Simulation summary

1. Y3Pd13B2 (P6/mmm): r²SCAN mean Bader charge (Y) 1.87 e, mean Bader charge (Pd) -0.45 e, mean Bader charge (B) 0.14 e
2. Bi2CmO4Br (P4/mmm): r²SCAN mean Bader charge (Bi) 1.86 e, mean Bader charge (Cm) 2.17 e, mean Bader charge (O) -1.29 e, mean Bader charge (Br) -0.73 e
3. Ba<sub>2</sub>SmOsO<sub>6</sub> (Fm-3m): r²SCAN mean Bader charge (Ba) 1.59 e, mean Bader charge (Sm) 2.13 e, mean Bader charge (Os) 2.36 e, mean Bader charge (O) -1.28 e
4. TaOI2 (C2/m): r2SCAN+rVV10 mean Bader charge (Ta) 2.06 e, mean Bader charge (O) -1.22 e, mean Bader charge (I) -0.42 e
5. CaMgTi2O6 (C2/c): r²SCAN mean Bader charge (Ca) 1.63 e, mean Bader charge (Mg) 1.77 e, mean Bader charge (Ti) 2.23 e, mean Bader charge (O) -1.31 e
6. Rb<sub>2</sub>Mn<sub>3</sub>O<sub>4</sub> (C2/c): r2SCAN+U mean Bader charge (Rb) 0.80 e, mean Bader charge (Mn) 1.38 e, mean Bader charge (O) -1.44 e
7. akatoreite (Mn<sub>9</sub>Al<sub>2</sub>Si<sub>8</sub>O<sub>24</sub>(OH)<sub>8</sub>): r2SCAN+U mean Bader charge (Mn) 1.56 e, mean Bader charge (Al) 2.60 e, mean Bader charge (H) 0.61 e, mean Bader charge (Si) 3.33 e, mean Bader charge (O) -1.59 e
8. CaNiF4 (C2/c): r2SCAN+U mean Bader charge (Ca) 1.70 e, mean Bader charge (Ni) 1.50 e, mean Bader charge (F) -0.80 e
9. Ag<sub>5</sub>F<sub>7</sub> (P-1): r²SCAN mean Bader charge (Ag) 0.97 e, mean Bader charge (F) -0.70 e
10. Ba3GaAlGe2 (Imm2): r²SCAN mean Bader charge (Ba) 1.17 e, mean Bader charge (Ga) -0.89 e, mean Bader charge (Al) 0.82 e, mean Bader charge (Ge) -1.72 e
11. antiperovskite Ce<sub>3</sub>AlC: r²SCAN mean Bader charge (Ce) 1.20 e, mean Bader charge (Al) -1.69 e, mean Bader charge (C) -1.90 e
12. LaAu5Zn (I-4m2): r²SCAN mean Bader charge (La) 1.73 e, mean Bader charge (Au) -0.47 e, mean Bader charge (Zn) 0.60 e